compound	symmetry	system	functional	remark	result
ReMo2WS8	Imm2, #44	-	PBE+D3(BJ)	-	lattice parameter a 3.140 Å; lattice constant b 24.11 Å; c-axis lattice parameter 5.449 Å; crystal density 6.588 g/cm^3; average nearest-neighbor distance ⟨d_NN⟩ 2.395 Å
Au3CsO2	P-3m1, #164	-	MACE-MPA-0 (machine-learned potential)	doubtful: it relaxed to a cell whose proportions differ from the given one's by over 8%; without LO-TO splitting	maximum zone-center phonon frequency (no LO-TO splitting) 488 cm^-1
Al2LaYO6	P-3m1, #164	-	LDA	-	m_e* 0.39 m_0
Mo3TaS8	Imm2, #44	-1% [001] uniaxial strain	PBE+D3(BJ)	-	mean atomic volume 17 Å3/atom
Zr2Ba3S4Te3	I4mm, #107	-	r²SCAN	doubtful: it includes the strain energy of another functional's geometry	enthalpy of formation -1.8 eV atom⁻¹
Ga6AlSb7	Imm2	-0.5% biaxial strain in the (001) plane	GGA-PBEsol	-	E_strained − E_unstrained 0.434 meV/atom; average of the two in-plane principal stresses (tension taken as positive) -0.430 GPa
sodium lanthanum titanate	Amm2, #38	-	r²SCAN	doubtful: it includes the strain energy of another functional's geometry	enthalpy of formation -3.4 eV atom⁻¹
Pt3Cd3Ga2	Pmm2	-	SevenNet-l3i5 (machine-learned potential)	-	lowest zone-centre optic mode frequency (negative when imaginary) 42.89 cm^-1
BiSbSe3	-	two-dimensional crystal, +2.4% equibiaxial in-plane strain	GGA-PBEsol	-	lowest zone-centre optic mode frequency (negative when imaginary) 45.50 cm^-1
Ca2HfSnO6	Amm2	-	GGA-PBE	-	enthalpy of formation -2.7 eV atom⁻¹
SnAu2Ag	R3m, #160	-	GGA-PBE	doubtful: it includes the strain energy of another functional's geometry	enthalpy of formation 0.0 eV atom⁻¹
TiO2	P42/nmc	at 10 GPa	PET-MAD-S 1.6 (machine-learned potential)	-	enthalpy relative to the P21/c phase 79.25 meV/atom
GaAl5PSb4As	Pm	+1.5% biaxial strain in the (100) plane, other dimensions held	PET-OMat-S (machine-learned potential)	-	E_strained − E_unstrained 4.968 meV/atom; average of the two in-plane principal stresses (tension taken as positive) 1.875 GPa
GeSi3O8	P312, #149	P312 ordering, 38% unlike pairs	PBE+D3	doubtful: it includes the strain energy of another functional's geometry	enthalpy of formation -2.5 eV atom⁻¹
Sn3GeSSe7	-	two-dimensional crystal, +1% equibiaxial in-plane strain	GGA-PBE	-	hole effective mass m_h* harmonically averaged over directions 0.373 m_0; E_strained − E_unstrained 1.957 meV/atom; average in-plane stress (tensile positive) 0.762 N/m
BaSrTi2O6	P4/mmm	-0.75% biaxial strain in the (001) plane	PET-OMat-S (machine-learned potential)	-	E_strained − E_unstrained 1.483 meV/atom; average of the two in-plane principal stresses (tension taken as positive) -2.531 GPa